Simulation summary

Ca2Rh in C2/m by r2SCAN -> average net Bader charge per Ca atom 1.17 e, average net Bader charge per Rh atom -2.33 e